Computed values

compound & case & method & remark & coverage-induced change in adsorption energy from the clean surface (positive if weaker) [eV] \\
\hline
(CH3)2NNH2(ads) on Ru(0001) at a preadsorbed hfac coverage of 1.3 nm⁻² & 1.59 nm² cell, hfac: hexafluoroacetylacetonate & optB88-vdW//rev-vdW-DF2 & the same calculation in rev-vdW-DF2 missed its lab check on clean surfaces; the clean surface's cell may differ in width & -0.72 \\
CH3CH(CH3)OH adsorbed on Rh(111) precovered with 2.5 Me-amd per nm² & 1.57 nm² cell, Me-amd: N,N'-dimethylacetamidinate & RPBE//rev-vdW-DF2 & the same calculation in rev-vdW-DF2 missed its lab check on clean surfaces; the clean surface's cell may differ in width; it binds differently on the clean surface & 0.31 \\
NH3(ads) on Ir(111) at a preadsorbed hfac coverage of 1.9 nm⁻² & 1.61 nm² cell, hfac: hexafluoroacetylacetonate & RPBE//rev-vdW-DF2 & the same calculation in rev-vdW-DF2 missed its lab check on clean surfaces; the clean surface's cell may differ in width & -0.02 \\
OH coadsorbed with EtCp on Mo(110) (EtCp preadsorbed at 2.3 nm⁻²) & 1.75 nm² cell & optB88-vdW//rev-vdW-DF2 & the same calculation in rev-vdW-DF2 missed its lab check on clean surfaces; the clean surface's cell may differ in width & 0.22 \\
Ni(CO)4 adsorbed on Ni/Si-terminated NiSi(111) precovered with 2.6 N(CH3)2 per nm² & 1.16 nm² cell & r2SCAN+rVV10//rev-vdW-DF2 & the same calculation in rev-vdW-DF2 missed its lab check on clean surfaces; an adsorbed state may be short-lived; it binds differently on the clean surface & 1.09 \\
SiH2I2* on Si-terminated NbSi2(10-12) precovered by CH3* at 7.8 nm⁻² & 1.53 nm² cell & rev-vdW-DF2 & this method missed its lab check on clean surfaces; the surface itself rearranges; an adsorbed state may be short-lived; it may split as it lands; an adsorbate has partly split; may include a further rebuilding of the surface; it binds differently on the clean surface & 1.18 \\
Cu(P(CH3)3)Cp adsorbed on Al-terminated θ-CuAl2(001) precovered with 6.6 CH3 per nm² & 1.83 nm² cell & rev-vdW-DF2 & this method missed its lab check on clean surfaces; it binds differently on the clean surface & 1.15 \\
SiH2Cl adsorbed on Co/Si-terminated CoSi(100) precovered with 2.6 acac per nm² & 1.56 nm² cell, acac: acetylacetonate & rev-vdW-DF2 & this method missed its lab check on clean surfaces; the clean surface's cell may differ in width & 0.75 \\